1. Hg2Tl4ClF3 in C222: GGA-PBEsol theoretical bandgap 1.3 eV
2. CoNiCuSn2 in P3m1: HSE06 mean atomic volume 15 A^3/atom